La3Si (Pnma)
functional: DFT-r2SCAN
formation energy: -0.45 eV atom⁻¹

Cu3Zn3Te2O12 (I2_13)
functional: r2SCAN+U
formation energy: -1.24 eV atom⁻¹

ScNi2B2 (I4/mmm)
functional: DFT-r2SCAN
average net Bader charge per Sc atom: 1.67 e
average net Bader charge per Ni atom: -0.22 e
average net Bader charge per B atom: -0.62 e

SrCa2IrO6 (P2_1/c)
functional: DFT-r2SCAN
elastic constant C46: -1.2 GPa